Simulation summary

KCdSb [P4/nmm], +1% biaxial strain in the (001) plane by WC (remark: without LO-TO splitting) => highest phonon wavenumber at q = 0 (without LO–TO splitting) 149 1/cm
AgCu6In5 [P3m1, #156] by MACE-MPA-0 (machine-learned potential) (remark: without LO-TO splitting) => highest phonon wavenumber at q = 0 (without LO–TO splitting) 203 1/cm
cubic Laves phase Au2Bi by PBE (remark: without LO-TO splitting) => highest phonon wavenumber at q = 0 (without LO–TO splitting) 172 1/cm
CuPt-ordered Ga0.5Al0.5As, +3.6% uniaxial strain along [0001] by GFN1-xTB (tight binding) (remark: without LO-TO splitting) => highest phonon wavenumber at q = 0 (without LO–TO splitting) 315 1/cm
Ni4AuCuSn2 [R-3m] by MACE-MPA-0 (machine-learned potential) (remark: without LO-TO splitting) => highest phonon wavenumber at q = 0 (without LO–TO splitting) 188 1/cm
C, sheet by revPBE (remark: without LO-TO splitting) => highest phonon wavenumber at q = 0 (without LO–TO splitting) 1553 1/cm
FeBr2, sheet by PET-OMat-S (machine-learned potential) (remark: without LO-TO splitting) => highest phonon wavenumber at q = 0 (without LO–TO splitting) 222 1/cm
HfSiC2 [P63mc, #186] by SevenNet-0 (machine-learned potential) (remark: without LO-TO splitting) => highest phonon wavenumber at q = 0 (without LO–TO splitting) 795 1/cm
LaNaOS [P4/nmm, #129] by MACE-MPA-0 (machine-learned potential) (remark: without LO-TO splitting) => highest phonon wavenumber at q = 0 (without LO–TO splitting) 484 1/cm
Hf3NbN2 [Amm2, #38] by MACE-MPA-0 (machine-learned potential) (remark: without LO-TO splitting) => highest phonon wavenumber at q = 0 (without LO–TO splitting) 532 1/cm
BN, sheet, -2.4% uniaxial strain along a shortest lattice vector by Tersoff (force field) (remark: without LO-TO splitting) => highest phonon wavenumber at q = 0 (without LO–TO splitting) 1745 1/cm
LiNaO [P4/nmm, #129], -2.4% biaxial strain in the (001) plane by PBEsol (remark: without LO-TO splitting) => highest phonon wavenumber at q = 0 (without LO–TO splitting) 606 1/cm